DFT results

crystal  case  method  remark  electrons donated by the defect to the electrode (Bader)  Bader charge of the Cl atom [e]
substitutional Cl at the O site in amorphous Al2O3 between two Mo(110) electrodes  d = 1.8 Å from the electrode's outermost plane, interface 1, 1 Al + 3 Mo coordination, 8.9×10¹³ cm^-2  HSE06  one site in one model; includes another atom's leaving its site  0.29  -0.68